DFT results

r2SCAN+rVV10 run on polar Pca2₁ Hf0.5Zr0.5O2 containing Co on 6.25% of cation sites together with compensating O-site vacancies on 3.12% of O sites, fully relaxed, single Hf15Zr15Co2O62 SQS finished: mean net Bader charge of Co = 1.37 e, mean net Bader charge of Hf = 2.72 e, mean net Bader charge of Zr = 2.69 e, mean net Bader charge of O = -1.35 e